hexagonal palladium boride PdB<sub>3</sub> in P-6m2 / MS-B86bl / density of states within about 0.2 eV of the Fermi level: 0.299 states/eV per atom / mean Fermi velocity: 5.666 10⁵ m/s